formula  symmetry  theory  separation ΔE between the top valence band and the next lower band at the hole band edge [eV]  minimum splitting between the top two valence bands near the VBM [eV]  energy separation between the VBM and the opposite-spin valence band edge [eV]
YAl3N4  Cm, #8  r2SCAN  0.35  0.23  0.00